Calculated properties

Ta$_2$AlC (P6$_3$/mmc), Au$_\text{C}$ by r2SCAN → magnetic moment on the Au atom 0 μB, Ω$_{rel}$ 23.2 Å3, d$_{min}$(Au-Ta) 2.48 angstrom, d$_{min}$(Au-C) 3.09 angstrom